Computed values

crystal	symmetry	case	method	surface energy σ [J/m2]
PdNiSn	P21/m	(100) surface, 7.7 Å film	DFT (r2SCAN)	1.36